Simulation summary

Task: estimate the DFT (PBEsol) result for the (110) facet of zinc-blende GaN (space group F-43m) (8.0 Å film).
Answer: specific surface energy 1.95 J/m2

Task: estimate the DFT (PBEsol) result for CrTiHf₄N₆ (space group Cmmm).
Answer: D(E) averaged from about 0.4 eV below to about 0.4 eV above EF 0.344 states/eV per atom, spin polarisation in the vicinity of the Fermi level 4.76 % and largest atomic spin magnetic moment 2.604 Bohr magnetons

Task: estimate the PBE+D3(BJ) result for In₄SbAsP₂ (space group P-42m).
Answer: E_f -0.12 eV atom⁻¹

Q: What does DFT (PBE) give for a neutral Ga vacancy (site 1 of 5) in Ga5AlN6 (space group Cm) (24-atom cell)?
A: The mean radial displacement of the defect's first coordination shell (positive outward) is 0.180 Å and the largest host-atom relaxation distance is 0.198 Å.

Q: What does r2SCAN meta-GGA give for the (11-20) facet of Al₄CuRu (space group R-3m) (8.1 Å film)?
A: The average nearest-neighbor distance ⟨dNN⟩ is 2.452 Å, the film thickness (nucleus to nucleus) is 6.254 Å and the minimum interatomic distance is 2.406 Å.

Task: estimate the DFT (PBEsol) result for the (0001) facet of ilmenite-type SnCaO₃ (20.3 Å film).
Answer: average nearest-neighbor distance ⟨dNN⟩ 2.103 Å, film thickness (nucleus to nucleus) 18.78 Å and minimum interatomic distance 2.048 Å

Task: estimate the DFT (PBE) result for the (100) facet of ZrHfO₄ (space group P2₁) (5.1 Å film).
Answer: specific surface energy 1.38 J/m2

Q: What does DFT (PBE) give for Mo6CoIr (space group Pm-3)?
A: The unit-cell edge length a is 4.944 Å, the D_calc is 11.36 g/cm^3, the average nearest-neighbor distance ⟨dNN⟩ is 2.517 Å and the mean Mo–neighbor distance (14 nearest neighbors) is 2.873 Å.

Task: estimate the LAK result for InPtLu (space group P-62m) (remark: doubtful: it includes the strain energy of another functional's geometry).
Answer: E_f -1.05 eV atom⁻¹

Task: estimate the r2SCAN meta-GGA result for the (101) facet of Fe₂SrAs₂ (space group I4/mmm) (7.5 Å film) (remark: doubtful).
Answer: workfunction 4.16 eV

Q: What does DFT (PBE) give for Sn₂Ge₄SeSTe₄ (space group Pm)?
A: The E_mix (ref. SnGe₂SeTe₂ and SnGe₂STe₂, both P3m1) is 0.245 meV atom⁻¹.

Task: estimate the LAK result for a phosphorus-for-silicon substitution (site 4 of 5) in Sn₃Si₅ (space group P3m1) (1 in 20) (remark: doubtful: it includes the strain energy of another functional's geometry).
Answer: energy of substitution 0.03 eV

Q: What does r2SCAN meta-GGA give for a hafnium-for-titanium substitution (site 3 of 3) in Ru₆NbTi₅ (space group I4/mmm) (10% Hf)?
A: The D(E) averaged from about 0.4 eV below to about 0.4 eV above EF is 0.483 states/eV per atom.

Task: estimate the DFT (PBE) result for a (0001) slab of WSi₂ (about 9 Å thick, with Cu for the outermost Si).
Answer: average nearest-neighbor distance ⟨dNN⟩ 2.520 Å, thickness between the outermost atoms 6.875 Å and nearest-neighbour separation between a substitutional atom and the host film 2.655 Å

Q: What does DFT (PBEsol) give for Mg2CoRhNi4C2 (space group I4/mmm)?
A: The K0 is 203 GPa.

Q: What does r2SCAN meta-GGA give for the (010) facet of Nb₃TaAsP₃ (space group Cm) (8.4 Å film) (remark: doubtful: it includes the strain energy of another functional's geometry)?
A: The specific surface energy is 2.70 J/m2.

Q: What does DFT-LDA give for the (010) facet of Zn₃Hg₂SeTe₄ (space group Imm2) (4.3 Å film)?
A: The VBM depth below vacuum is 5.05 eV.

Q: What does PBE+D3(BJ) give for In₂SeS (space group P-3m1)?
A: The unit-cell edge length a is 3.946 Å, the c is 16.39 Å, the D_calc is 5.119 g/cm^3, the average nearest-neighbor distance ⟨dNN⟩ is 2.592 Å and the average interlayer spacing is 8.196 Å.

Task: estimate the AM05 result for the (100) facet of Hf₆CN₅ (space group C2/m) (20.3 Å film) (remark: doubtful: it includes the strain energy of another functional's geometry).
Answer: specific surface energy 1.57 J/m2

Task: estimate the DFT (PBEsol) result for the (0001) facet of Pt₂Si₃ (space group P6₃/mmc) (12.0 Å film).
Answer: D(E) averaged from about 0.2 eV below to about 0.2 eV above EF 0.297 states/eV per atom

Task: estimate the DFT-LDA result for the (110) facet of alpha-InCuSe₂ (6.1 Å film).
Answer: EA 4.73 eV
When InCuSe2 (I-42d) is measured, the electron affinity is 4.58 eV.

Q: What does DFT (PBE) give for the (0001) facet of Pb₃Ba (space group R-3m) (14.3 Å film) (remark: doubtful: it includes the strain energy of another functional's geometry)?
A: The specific surface energy is 0.39 J/m2.

Q: What does r2SCAN meta-GGA give for the (100) facet of Ti₂CaSrO₆ (space group I-42m) (8.2 Å film)?
A: The VBM depth below vacuum is 6.39 eV.

Task: estimate the HSE06@PBE result for a neutral gallium-on-indium antisite in AlGaIn₂O₆ (space group P-6m2) (30-atom cell).
Answer: computed largest energy gap near the Fermi level 3.395 eV and computed occupied-unoccupied gap 3.395 eV